We ran r2SCAN on ordered Hf0.5Zr0.5Fe (P4/mmm) and found that its resistivity times mean free path along worst axis is 23.0 ×10⁻¹⁶ Ω m². We ran r2SCAN on La4Ni2Sn5 (C2/m) and found that its resistivity times mean free path along worst axis is 66.1 ×10⁻¹⁶ Ω m².